First-principles data

## KB3S5 (space group P1, No. 1), gap: G0W0, wavelength: 589, thickness: 500
G0W0@r2SCAN results
calculated G₀W₀ quasiparticle gap to which the spectrum is aligned: 4.37 eV

## Cd2LuNaTe4 (space group P-3m1, No. 164)
DFT-r2SCAN results
ΔEf: -1.0 eV atom⁻¹

## Cr2O4F (space group P4/n, No. 85)
DFT-r2SCAN results
B0: 67 GPa

## Ge9O3N10 (space group P63)
DFT-HSE06 results
calculated band gap: 3.8 eV

## PtLiAsO5 (space group P-1, No. 2)
Boltzmann equation in the hybrid HSE06 results
off-diagonal fraction κOD/κL at 300 K from phonon Boltzmann transport at the HSE06 level: 2.19 %
mean phonon Γ/ω (HSE06, 300 K): 1.1 %

## BiNd2O2 (space group Cmce, No. 64), (311) surface
r2SCAN+rVV10 results
specific surface energy: 1.0 J/m²

## Ni12O13 (space group R-3, No. 148), (10-11) surface
DFT-r2SCAN results
workfunction: 5.0 eV

## MnNi2S3 (space group P63/mmc, No. 194), gap: HSE06
Meep, on r2SCAN with the gap of HSE06 results
reticle-induced offset in best focus between two pitches: 7.9 nm
image contrast of the mask's dense lines: 99.8 %